First-principles data

Formula, Symmetry, Case, Functional, Remark, Result
InSbSeTe₂, #160, -, PBE+D3(BJ), -, lowest optical phonon at the zone centre (negative if imaginary) 48.39 cm⁻¹
MnPS₃ (manganese thiophosphate), #12, -, LDA, not the ground state; doubtful: it includes the strain energy of another functional's geometry, formation energy -0.38 eV per atom
Li₂AuGe, #216, -, GGA-PBEsol, without LO-TO splitting, highest zone-center phonon frequency 384 cm⁻¹
ZnSnO₃ (zinc tin trioxide), #161, (0001) in-plane biaxial strain of -3.6%, TASK, -, hole mass (harmonic mean over directions) 1.684 m_e
Mg2ZnO3, P-3m1, +1% biaxial strain in the (0001) plane, HSE06@PBE, -, calculated band gap 5.18 eV
W₂Rh₂C, #166, (0001) in-plane biaxial strain of -2.25%, GGA-PBEsol, -, strain normal to the (0001) plane 1.720 %
Ge₉Si, #119, -, LDA, -, shear modulus (Hill average) 53.19 GPa; Young's modulus (Hill average) 129.1 GPa; elastic constant C11 154.0 GPa; elastic constant C12 21.57 GPa; elastic constant C13 49.64 GPa
ZrHfMoSi₆, #3, -, GGA-PBEsol, -, calculated band gap 0.00 eV
FeCo₂NiB₂, #8, (001) in-plane biaxial strain of -1%, GGA-PBE, -, volume 8.8 Å³ per atom
GeSi₅N₈, #6, -, PET-OMat-S+D3(BJ) (machine-learned potential), -, shear modulus (Hill average) 107.7 GPa; Young's modulus (Hill average) 279.0 GPa; Poisson's ratio (Hill average) 0.295; Vickers hardness (empirical estimate) 16.27 GPa; longitudinal speed of sound in a polycrystal 10.17 km/s; transverse speed of sound in a polycrystal 5.483 km/s
Lu4Sb3P, Pm-3m, -, revTPSS, doubtful, shear modulus (Hill average) 48.13 GPa; Young's modulus (Hill average) 118.2 GPa; elastic constant C11 185.8 GPa; elastic constant C12 15.87 GPa; elastic constant C44 32.27 GPa; Poisson's ratio (Hill average) 0.228
LiBiO2, P63/mmc, -, SevenNet-l3i5 (machine-learned potential), -, bulk modulus 83 GPa